Compound & System & Method & O atoms taken up per formula unit \\
\hline
pyrochlore Pb$_4$Ru$_4$O$_{13}$ & element: O & the filling of voids (a learned potential's choice of filling) & 1 \\